Relaxed structures from a DFT study of gaseous Co(CO)(NO)(py); name: carbonyl(nitrosyl)(pyridine)cobalt

They can include metastable forms and fragments. An ion may have rearranged or come apart. Learned potentials proposed many of the starting structures.

The neutral form of Co(CO)(NO)(py) (6 C, 1 Co, 5 H, 2 N and 2 O atoms, singlet), relaxed in ωB97X-D3(BJ):
16
pbc="F F F"
Co -1.625 -1.271 0.789
C -3.199 -0.882 0.026
O -4.261 -0.737 -0.382
N -1.482 -2.51 1.967
O -1.537 -3.388 2.761
C -0.314 0.88 -0.854
C 0.719 1.676 -1.34
C 2.01 1.46 -0.862
C 2.219 0.457 0.084
C 1.128 -0.29 0.516
N -0.116 -0.084 0.055
H -1.342 1.009 -1.199
H 0.506 2.449 -2.081
H 2.846 2.067 -1.223
H 3.212 0.251 0.488
H 1.237 -1.087 1.256

The cation of Co(CO)(NO)(py) (6 C, 1 Co, 5 H, 2 N and 2 O atoms, charge +1, doublet), relaxed in ωB97X-D3(BJ):
16
pbc="F F F"
Co -1.662 -1.268 0.273
C -2.764 -2.762 -0.228
O -3.4 -3.642 -0.526
N -2.382 -0.806 1.914
O -2.265 -1.1 3.013
C -0.222 1.27 0.013
C 0.837 2.123 -0.267
C 2.06 1.571 -0.652
C 2.178 0.184 -0.741
C 1.071 -0.6 -0.445
N -0.11 -0.069 -0.074
H -1.194 1.662 0.321
H 0.7 3.203 -0.182
H 2.913 2.216 -0.878
H 3.115 -0.292 -1.037
H 1.124 -1.69 -0.504

The anion of Co(CO)(NO)(py) (6 C, 1 Co, 5 H, 2 N and 2 O atoms, charge -1, doublet), relaxed in ωB97X-D3(BJ):
16
pbc="F F F"
Co -1.54 -1.277 0.81
C -3.077 -0.873 0.029
O -4.118 -0.669 -0.438
N -1.473 -2.53 2.013
O -1.669 -3.411 2.803
C -0.343 0.846 -0.871
C 0.664 1.64 -1.361
C 2.003 1.493 -0.896
C 2.201 0.486 0.09
C 1.15 -0.275 0.54
N -0.161 -0.14 0.091
H -1.369 0.96 -1.229
H 0.413 2.39 -2.119
H 2.821 2.112 -1.27
H 3.196 0.299 0.509
H 1.301 -1.049 1.298

The neutral form of Co(NO)(py) (5 C, 1 Co, 5 H, 2 N and 1 O atoms, singlet), relaxed in ωB97X-D3(BJ):
14
pbc="F F F"
Co 0.752 -0.52 0.208
N 1.797 -1.59 0.716
O 2.501 -2.415 1.125
C 0.04 0.317 -1.581
C -0.975 -0.477 -0.998
C -1.331 -0.241 0.349
C -0.667 0.79 1.05
C 0.336 1.53 0.381
N 0.684 1.303 -0.91
H 0.366 0.144 -2.61
H -1.435 -1.282 -1.573
H -2.077 -0.864 0.846
H -0.883 0.99 2.101
H 0.893 2.315 0.898

The cation of Co(NO)(py) (5 C, 1 Co, 5 H, 2 N and 1 O atoms, charge +1, doublet), relaxed in ωB97X-D3(BJ):
14
pbc="F F F"
Co -0.023 0.727 2.366
N 0 1.222 3.991
O 0.017 1.551 5.08
C -0.114 1.055 -0.512
C -0.114 0.686 -1.849
C 0.003 -0.666 -2.173
C 0.118 -1.603 -1.144
C 0.11 -1.158 0.169
N -0.005 0.149 0.482
H -0.204 2.103 -0.219
H -0.206 1.452 -2.622
H 0.006 -0.988 -3.218
H 0.213 -2.671 -1.353
H 0.198 -1.86 1.001

The anion of Co(NO)(py) (5 C, 1 Co, 5 H, 2 N and 1 O atoms, charge -1, doublet), relaxed in ωB97X-D3(BJ):
14
pbc="F F F"
Co 0.507 -0.987 0.329
N 1.658 -2.161 0.913
O 2.544 -2.895 1.293
C 0.204 0.181 -1.492
C -0.965 -0.431 -0.941
C -1.306 -0.068 0.382
C -0.491 0.958 0.99
C 0.316 1.77 0.141
N 0.651 1.452 -1.086
H 0.553 -0.135 -2.48
H -1.529 -1.187 -1.496
H -2.179 -0.484 0.893
H -0.666 1.263 2.025
H 0.706 2.725 0.527
